DFT results

| Compound | Space group | Theory | E_f [eV atom⁻¹] |
|---|---|---|---|
| Bi7 O16 Tl8 Y1 | P2, no. 3 | r²SCAN | -1.2 |